Calculated properties

- SnPt₂Se₆, two-dimensional (2D) nanosheet, both in-plane lattice constants changed by +2%: PET-MAD-S 1.6 (machine-learned potential) strain energy per atom 8.880 meV atom⁻¹, mean normal membrane stress (tension positive) 1.683 N/m
- hexagonal lithium peroxide, uniaxial strain ε = -0.5% along [112̄0]: PET-MAD-S 1.6 (machine-learned potential) strain energy per atom 0.109 meV atom⁻¹, tension-positive uniaxial stress -0.892 GPa